[LDA] layered hexagonal (held flat) GaN with Zn on 8.33% of the cation sites and Hf on 8.33% of the cation sites, clamped to the wurtzite phase's (0001) plane at -2% biaxial strain, one quasi-random Ga40Zn4Hf4N48 cell (remark: not checked against measurements): lattice constant a = 3.129 Å, lattice constant c = 5.224 Å
[PBEsol on r2SCAN geometries] B-for-Cu substitution in amorphous Cu₅₀Zr₅₀, mean over sites (remark: not checked against measurements; a learned potential made the glass; only 2 sites gave a value; sites were chosen for an easy hop of the host's atom): barrier to hop into a neighbouring Cu vacancy = 1.35 eV
[LAK on r2SCAN geometries] I_S-doped wurtzite CdS (P63mc, 1.39% of S sites, 2.8×10²⁰ cm⁻³), periodic array of neutral dopants, at the undoped r2SCAN+rVV10 lattice, no spin-orbit coupling (remark: not checked against measurements): shift of the valence band edge on doping (aligned at the host's cores) = -0.013 eV, spectral weight kept by the valence band edge = 98 %, share of the valence band edge on I = 0.3 %, shift of the conduction band edge on doping (aligned at the host's cores) = -0.008 eV, spectral weight kept by the conduction band edge = 99 %, share of the conduction band edge on I = 0.4 %
[r2SCAN ΔSCF on r2SCAN+rVV10 geometries] W(110) (clean surface), O atom (bonded to C and Si) of intact adsorbed Si(OEt)4, coverage 0.88 per nm² (remark: not checked against measurements; partly dissociated, with a bond stretched by over 18%; at best metastable, as a reacted form is lower; the hole is probably overscreened in this small cell): core-level O 1s binding-energy shift (relative to O bonded to C and Si in gaseous Si(OEt)4, after adding the adsorbate-free surface's work function) = -0.37 eV, final-state (screening) part of the O 1s shift (relative to O bonded to C and Si in gaseous Si(OEt)4, after adding the adsorbate-free surface's work function) = -1.94 eV
[r2SCAN] amorphous ternary oxide containing gallium and zinc in a mole ratio of 2 to 1, O atom (bonded to 2 Ga and 1 Zn; 2.85 Å from the defect) at an O vacancy (charge 0; the missing O was bonded to 2 Ga and 1 Zn; nearest metals Ga at 1.4 Å, Ga at 1.5 Å, Zn at 2.1 Å, Zn at 3.1 Å and Ga at 3.1 Å) (remark: not checked against measurements; a learned potential made the glass; with the core hole its sign may differ): initial-state O 1s binding-energy shift (relative to its element's mean in the defect-free film) = -0.28 eV, initial-state O 1s binding-energy shift (relative to the same atom without the defect) = -0.18 eV
[r2SCAN] interstitial H in amorphous In-Sn-Zn oxide (In:Sn:Zn = 3:1:2), charge -1, with H bonded to Sn at 1.80 Å, In at 2.07 Å, and 2.47 Å from the nearest O (remark: a learned potential made the glass; this method's wavenumbers just missed their lab check): highest harmonic wavenumber of H = 1571 cm-1, Bader charge of H = -0.42 e
[r2SCAN] monoclinic ZrO2 (space group P21/c), C on O's site, on the O site with 3 Zr neighbours at a mean 2.09 Å, net spin 2 μB at charge +2 and 1 μB at charge +1, in a metastable form at charge +1 (remark: one charge is never the lowest (negative U); the spin is unsure; the host also self-traps holes; such energies were too low in their lab check): vertical emission energy if radiative (hole capture at charge +1) = 1.30 eV, vertical photoionization energy (hole release from charge +2) = 3.23 eV
[r2SCAN+rVV10] hydroxylated monoclinic HfO2(-111), with 2.3 terminal OH and 2.3 bridging OH per nm², band of the bend of OH bonded to two Hf (the 3rd highest in wavenumber of 4 such; one mode per cell) at the reacting site after the step O-H* + Si(nPr)Cl3 → O-Si(nPr)Cl2* + HCl, 1.3 nm² cell (remark: not checked against measurements; the product may have lower forms): infrared intensity (per cell, field normal to the surface) = 11 km/mol
[RPBE//rev-vdW-DF2] reaction Al(CH3CH(CH2)CH3)2Cl* → Al(CH3CH(CH2)CH3)Cl* + CH3CH(CH2)CH3* on Al-terminated D023-ZrAl3(110) (remark: no saddle, as the path falls straight to the products; the top lies below the separated reactants or products): energy of the proposed path's top above the adsorbed reactant = -0.06 eV, energy of the proposed path's top relative to the gas-phase reactant = -0.22 eV
[RPBE//rev-vdW-DF2] CCCH₂O + O → CCCHO + OH reaction with all species adsorbed on Ir(100) (remark: not checked against measurements): reaction energy (each species adsorbed separately) = -0.34 eV
[RPBE ΔSCF on r2SCAN+rVV10 geometries] bare RuAl(110), N atom (in C8H24N4Ta; bonded to 2 C and Ta; N-C 1.45 Å, N-Ta 2.04 Å) of reacted Ta(NMe2)5 (split into C8H24N4Ta (on Al and Ru), C2H5N (on Al and Ru) and H (on Ru)), coverage 1.00 per nm² (remark: not checked against measurements; other products may be lower; the hole is probably overscreened in this small cell; a charge-transfer final state, so the main line may lie higher): core-level N 1s binding-energy shift (relative to N bonded to 2 C and Ta in gaseous Ta(NMe2)5, a mean over 5 such atoms, after adding the adsorbate-free surface's work function) = 0.05 eV
[LAK on r2SCAN geometries] amorphous ternary oxide containing indium and zinc in a mole ratio of 5 to 1, Zn atom (bonded to 4 O; 3.72 Å from the defect) at an O vacancy holding one H (charge +1; as H on metal; the missing O was bonded to 4 In; nearest metals In at 2.0 Å, In at 2.3 Å, In at 2.5 Å, In at 2.9 Å and Zn at 3.4 Å) (remark: such values missed their lab check; a learned potential made the glass): quadrupole coupling C_Q of ⁶⁷Zn = -22.6 MHz
[r2SCAN] Nb (space group Im-3m), free-standing 1.17 nm thick (110) film, 5 atomic layers, with 6.4 O atoms/nm² adsorbed in an ordered layer on the top face, 300 K, current along [001] (remark: not checked against measurements): ballistic conductance per width (Fermi level shifted by -0.2 eV) = 21.0 G₀/nm, ballistic conductance per width (Fermi level shifted by -0.1 eV) = 20.1 G₀/nm, ballistic conductance per width (Fermi level shifted by +0.1 eV) = 19.6 G₀/nm, ballistic conductance per width (Fermi level shifted by +0.2 eV) = 19.8 G₀/nm
[r2SCAN] zinc-blende GeSi (space group F-43m), Pd on Ge's site: unpaired electrons (charge +1) = 1, local moment on the Pd atom (charge +1, in its PAW sphere) = 0.17 μB
[r2SCAN] wurtzite AlN, silver incorporated on the aluminum sublattice (AgAl), net spin 2 μB at charge 0 and 1 μB at charge -1 (remark: from an extrapolated curve; such barriers missed their lab check, and real ones can be far lower): classical capture barrier from the configuration-coordinate curves (hole capture at charge -1) = 0.46 eV
[HSE06 on r2SCAN+rVV10 geometries] polar Pca2₁ phase of Hf₀.₅Zr₀.₅O₂ with 3.12 cat.% Ba and compensating vacancies on 1.56% of O sites, (111) film at -2% biaxial strain, one quasi-random Zr16Hf15BaO63 cell, uniform polarization reversal with oxygen crossing the cation planes, through Pbcm (remark: not checked against measurements): switching barrier = 149.4 meV per formula unit
[ωB97M-V//ωB97X-D3(BJ)] reactant complex of the gas-phase protolysis TaH2Cp2Cl + HCl → TaHCp2Cl2 + H2, singlet (remark: not checked against measurements): enthalpy at 298 K relative to the separated reactants = -31.3 kJ/mol
[PBEsol ΔSCF on r2SCAN+rVV10 geometries] Mo(110) (clean surface), surface Mo atom (bonded to 10 Mo, and to N and Si of the adsorbate; 0.1 Å above the adsorbate-free surface's top heavy atom; one of 2 alike) beside intact adsorbed SiH2(NEt2)2, coverage 0.65 per nm² (remark: its lab check passed, but had no case like this; at best metastable, as a reacted form is lower): core-level Mo 3d5/2 binding energy (from the Fermi level, calibrated to one measured line) = 227.83 eV, core-level Mo 3d5/2 binding-energy shift (relative to the substrate's own line) = -0.07 eV
[HSE06] wurtzite ZnO (space group P63mc), Rh on Zn's site, in its lowest form at each charge (remark: not checked against measurements): transition level above valence band (+2/+1) = 0.75 eV, pressure coefficient of the transition level's height above the valence band (+2/+1) = -12 meV/GPa, pressure coefficient of the transition level's depth below the conduction band (+2/+1) = 29 meV/GPa
[optB88-vdW//rev-vdW-DF2] reaction Co(tmeda)* → Co* + tmeda* on Co/Si-terminated CoSi2(110), tmeda: tetramethylethylenediamine (remark: the same calculation in rev-vdW-DF2 missed its lab check; the saddle is mainly another motion than the bond's breaking): activation barrier from the adsorbed reactant = 0.49 eV
[r2SCAN on PBEsol geometries] CuAl₂ (space group I4/mcm), randomly placed Pt atoms on Cu sites, 11.9 per 100 lattice sites, or 36% of the Cu sites: rough share of the projected density of states at the Fermi level (on Cu) = 32 %, rough share of the projected density of states at the Fermi level (on Al) = 41 %, rough share of the projected density of states at the Fermi level (on Pt) = 27 %
[HSE06] tetragonal rutile SnO₂, indium incorporated on the tin sublattice (InSn), net spin 1 μB at charge 0 and 0 μB at charge -1 (remark: from an extrapolated curve; such barriers missed their lab check, and real ones can be far lower): Marcus capture barrier (electron capture at charge 0) = 0.29 eV, classical capture barrier from the configuration-coordinate curves (hole capture at charge -1) = 0.07 eV, Marcus capture barrier (hole capture at charge -1) = 0.08 eV
[harmonic transition-state theory on r2SCAN+rVV10//rev-vdW-DF2] reaction Sc(CH3)Cp2* + H* → ScCp2* + CH4* on Al/Sc-terminated Al3Sc(111) (remark: the same calculation in rev-vdW-DF2 missed its lab check on barriers; an adsorbate's ring lies on the surface, and has nearly left its metal; the barrier may be far too high, as the path may not begin at the reactant's lowest pose): log10 of the forward rate constant in s⁻¹ (200 °C, per site at unit coverages) = -1.5, log10 of the forward rate constant in s⁻¹ (300 °C, per site at unit coverages) = 1.3, log10 of the forward rate constant in s⁻¹ (400 °C, per site at unit coverages) = 3.2
[r2SCAN with a full core hole] amorphous In-Ga oxide (In:Ga = 1:1), O atom (neighbours In at 2.05 Å (which has 4 O), In at 2.16 Å (5 O), In at 2.31 Å (6 O), In at 2.35 Å (6 O); 2.18 Å from the defect) at an O vacancy (charge +2; the missing O was bonded to 3 In and 1 Ga; nearest metals In at 2.4 Å, In at 2.4 Å, Ga at 2.5 Å, In at 2.6 Å and Ga at 3.1 Å), 1 eV broadening, energy scale calibrated to ZnO's measured peak (remark: such values missed their lab check; a learned potential made the glass; includes a lasting rearrangement of the glass): onset of the O K-edge absorption (where the cross-section reaches 0.25 Mb) = 531.55 eV, centroid of the O K-edge absorption (over 528 to 548 eV) = 538.17 eV, peak energy of the O K-edge absorption (1st of 3 peaks) = 533.1 eV, peak energy of the O K-edge absorption (2nd of 3 peaks) = 537.7 eV, peak energy of the O K-edge absorption (3rd of 3 peaks) = 542.2 eV